DFT results

With PW91, we obtain for Ti6SeS5 (P-6m2) a theoretical electronic band gap of 0.0 eV. With HSE06@PBE, we obtain for MgZnF4 (I41/amd) (at 7.5 GPa) a theoretical electronic band gap of 6.9 eV. Calculations on InBSBr4 (F-43m) with PBEsol yield a theoretical electronic band gap of 0.0 eV. With PBEsol, we obtain for ordered Ta0.5Nb0.5PO5 (Pm) a theoretical electronic band gap of 1.9 eV. With PBE, we obtain for ordered Ge0.25Si0.75O2 (Cmmm) (+2.4% biaxial strain in the (001) plane, other dimensions held) a theoretical electronic band gap of 3.4 eV. With optB88-vdW, we obtain for Sc3GaO6 (R3) a theoretical electronic band gap of 4.4 eV. Calculations on Sr2HfZrO6 (P4/m) (on the lattice of Sr2HfTiO6) with PBE yield a theoretical electronic band gap of 3.6 eV. With HSE06, we obtain for a freestanding sheet of ordered Ge0.5Sn0.5Se2 a theoretical electronic band gap of 0.9 eV. With PBE, we obtain for GaAl2PAs2 (Cm) (-1.5% biaxial strain in the (001) plane) a theoretical electronic band gap of 1.3 eV. Calculations on rock-salt InN (Fm-3m) (-1.5% biaxial strain in the (001) plane) with MS2 (remark: doubtful: the gap is so narrow that the bands may be crossed or inverted) yield a theoretical electronic band gap of 0.1 eV. In experiments on unstrained InN (P63mc), the band gap is 0.68 eV (300 K, direct). Calculations on ordered MgSn0.5Ge0.5O3 (R3) (+1% biaxial strain in the (11-20) plane) with PBEsol yield a theoretical electronic band gap of 2.2 eV. With r²SCAN+rVV10, we obtain for PtPb4C4Sn (P3m1) a theoretical electronic band gap of 0.0 eV.